formula; symmetry; case; method; remark; core-level As 3d binding-energy shift (relative to the perfect crystal) [eV]; final-state (screening) part of the As 3d shift (relative to the perfect crystal) [eV]
zinc blende gallium(III) arsenide; #216; Ga monovacancy next to an As antisite on the Ga site, charge -1, atom: As with 4 As at 2.49 to 2.51 Å, part of the defect; r²SCAN ΔSCF; "such values missed their lab check; one k-point can split like atoms by about 0.3 eV; less sure, as charge may have moved towards the hole"; 1.52; -0.26